First-principles data

Compound	Space group	System	Functional	Remark	Result
tetragonal titanium ruthenium silicide (TiRu4Si3)	I41/amd, no. 141	-	a learned potential, harmonic, on a structure that the potential relaxed and DFT didn't	-	MLIP-predicted lowest ω_opt(Γ) (< 0 if imaginary) 92 cm^-1; MLIP highest zone-center phonon frequency without the non-analytical correction 462 cm^-1; lowest phonon frequency at cell-doubling wavevectors from a machine-learning potential (negative if imaginary) 77 cm^-1; frequency of the most unstable phonon mode with a machine-learned interatomic potential (negative, or 0 if all modes are stable) 0 cm^-1; upper limit of the phonon spectrum predicted by an ML potential 462 cm^-1; first moment of the normalised phonon DOS from a machine-learned potential 251 cm^-1
tetragonal Sc2TeO6 (scandium tellurate)	P42/mnm, no. 136	temperature: 300	r2SCAN	-	r2SCAN-BTE phonon thermal conductivity at room temperature, maximised over all directions 18.67 W m-1 K-1; direction-averaged phonon thermal conductivity of the isotopically pure crystal at room temperature from the Boltzmann transport equation with r2SCAN 18.54 W m-1 K-1; four-phonon scattering fraction for heat-carrying modes at room temperature from the Boltzmann transport equation with r2SCAN 3.3 %; thermal-conductivity-weighted median phonon mean free path at room temperature from r2SCAN BTE calculations 70.4 nm; lattice thermal conductivity along the a axis at room temperature from the Boltzmann transport equation with r2SCAN 18.07 W m-1 K-1; κ_ph(300 K) parallel to b from the Peierls–Boltzmann equation at the r²SCAN level 18.07 W m-1 K-1
cubic barium silver phosphide (Ba2AgP)	Fm-3m, no. 225	temperature: 600, bands: hse06, carriers: holes, doping: 19	strained cells' levels (r2SCAN, without spin-orbit coupling)	-	deformation potential constant for holes 1.0 eV
Ac4AsS3	C2/m	-	r2SCAN	-	formation enthalpy -2.19 eV/atom
B1 magnesium sulfide	-	temperature: 300, mass of: Mg, mass: 4.0	Boltzmann equation in the hybrid HSE06, with Mg's mass set to 4	-	wave-like tunneling fraction of κ_L at room temperature from the HSE06 Boltzmann transport equation with one element's atomic mass altered 0.50 %; four-phonon scattering fraction for heat-carrying phonons at room temperature (BTE, HSE06, one element's mass changed) 18.5 %; phonon mean free path at 50% cumulative lattice thermal conductivity at room temperature (BTE, HSE06, one element's mass changed) 139.5 nm; a-axis lattice thermal conductivity at room temperature (BTE, HSE06, atomic mass of one element modified) 33.61 W m-1 K-1; lattice thermal conductivity along the b axis at room temperature from the Boltzmann transport equation in HSE06 with the atomic mass of one element changed 33.61 W m-1 K-1; κ_lat,c (300 K, BTE, HSE06, mass substitution on one element) 33.61 W m-1 K-1
Ag2GeTe3	Cmc21	temperature: 600, bands: hse06, carriers: holes, doping: 19	phonons at Γ and the response to a field (r2SCAN+rVV10)	-	ε_static as supplied to AMSET 15.6; effective polar phonon energy 17 meV
rhombohedral magnesium cadmium sulfide (Mg3CdS4)	R-3m, no. 166	temperature: 300	Boltzmann equation in r2SCAN+rVV10	-	orientation-averaged phonon thermal conductivity at room temperature from r²SCAN Boltzmann transport calculations 3.88 W m-1 K-1; lowest directional κ_L at room temperature (r2SCAN+vdW) 2.93 W m-1 K-1; ratio of the largest to the smallest principal lattice thermal conductivity at room temperature in r2SCAN with van der Waals interactions 1.5; r2SCAN+vdW average phonon linewidth-to-frequency ratio at room temperature 2.6 %; relative coherence contribution to the lattice thermal conductivity at room temperature (BTE, r2SCAN) 12.71 %
perovskite-type copper(II) tantalate	Pmmm, no. 47	temperature: 300	r2SCAN+U	without scattering by spins	orientation-averaged κ_ph at room temperature with all elements monoisotopic (Boltzmann transport, r2SCAN with a Hubbard U correction) 9.37 W m-1 K-1